Calculated properties

PET-OMat-S (machine-learned potential) gives Mg2PbSiBi4 [I-4] a V/N of 37.5 Å³ per atom.

MACE-MPA-0 (machine-learned potential) gives Al3BNP3 [Cm] (at 4 GPa) a V/N of 15.1 Å³ per atom.